Os_Mg in MgO [Fm-3m, #225] (charge -1, spin 1/2, about D4h symmetry, nucleus: Mg with 6 O at 2.07 to 2.16 Å, 2.94 Å from the atom with the most spin, mean of 8 alike) was studied in DD-PBE0 on HSE06 geometries (remark: the isotropic part lacks core polarization), where its ²⁵Mg isotropic hyperfine coupling constant equals -0.26 MHz and its anisotropic ²⁵Mg hyperfine coupling constant b (A∥ = a + 2b) equals -0.17 MHz.